Calculated properties

Calculations on the gas-phase dissociation Al(MeCp)Me2 → Al(MeCp)Me + CH3 with CCSD(T)//ωB97X-D3(BJ) (remark: not checked against measurements) yield a bond dissociation energy (BDE) at 0 K of 3.30 eV.

With B2GP-PLYP-D3(BJ)//ωB97X-D3(BJ), we obtain for gas-phase Cl-atom elimination from MoCl5(thf), leaving MoCl4(thf) (thf: tetrahydrofuran) (remark: not checked against measurements) a bond dissociation energy (BDE) at 0 K of 1.99 eV.

With r2SCAN-D4//ωB97X-D3(BJ), we obtain for the gas-phase dissociation Ir(iPr-amd)(C2H4) → Ir(iPr-amd) + C2H4 (iPr-amd: N,N'-diisopropylacetamidinato) (remark: not checked against measurements) a bond dissociation energy (BDE) at 0 K of 2.71 eV.

Calculations on the gas-phase dissociation SbCl3(OMe2) → SbCl2(OMe2) + Cl with CCSD(T)//ωB97X-D3(BJ) (remark: not checked against measurements) yield a bond dissociation energy (BDE) at 0 K of 3.42 eV.

Calculations on the gas-phase dissociation SbCl2(NHtBu) → SbCl(NHtBu) + Cl with PBE0-D3(BJ)//ωB97X-D3(BJ) (remark: not checked against measurements) yield a bond dissociation energy (BDE) at 0 K of 3.49 eV.

With PBE0-D3(BJ)//ωB97X-D3(BJ), we obtain for the gas-phase dissociation W(C2Me2)(CO)5 → W(CO)5 + MeC≡CMe (C2Me2: 2-butyne) (remark: not checked against measurements) a bond dissociation energy (BDE) at 0 K of 1.37 eV.

Calculations on the gas-phase dissociation Se(OH)(OtBu) → Se(OtBu) + OH with PBE0-D3(BJ)//ωB97X-D3(BJ) (remark: not checked against measurements) yield a bond dissociation energy (BDE) at 0 K of 2.77 eV.

With CCSD(T)//ωB97X-D3(BJ), we obtain for the gas-phase dissociation Hf(vinyl)4 → Hf(vinyl)3 + C2H3 (remark: not checked against measurements) a bond dissociation energy (BDE) at 0 K of 3.71 eV.